Calculated properties

compound; system; method; remark; NQCC C_Q for ¹⁷O [MHz]
a-InGaZnO4 (cooling rate 270 K/ps); "O atom (bonded to 1 In and 2 Ga; 3.00 Å from the defect) at an O vacancy (charge +2; the missing O was bonded to 2 In and 1 Ga; nearest metals Ga at 1.9 Å, In at 2.4 Å, In at 2.6 Å, Ga at 3.5 Å and Ga at 3.5 Å)"; LAK on r2SCAN geometries; "such values missed their lab check; a learned potential made the glass"; 5.97
In-Ga-Zn oxide (amorphous, 1:4:1 metal atomic ratio); "O atom (bonded to 3 Ga; 2.86 Å from the defect) at an O vacancy (charge 0; the missing O was bonded to 1 In and 1 Ga; nearest metals Ga at 1.6 Å, In at 1.7 Å, Ga at 2.8 Å, Zn at 3.0 Å and Ga at 3.7 Å)"; HSE06 on r2SCAN geometries; "such values missed their lab check; a learned potential made the glass"; 5.59